crystal & symmetry & experimental value & theory & result \\
\hline
Hf5Co2Au & I4/mcm, no. 140 & - & r²SCAN & resistivity times mean free path along worst axis 24.8 ×10⁻¹⁶ Ω m² \\
Ba3NpO6 & C2/m, no. 12 & Ba3NpO6 (phase not stated): formation enthalpy = -3085.6 kJ/mol (single crystal, 298 K) & r2SCAN+U & formation energy -3.2 eV/atom \\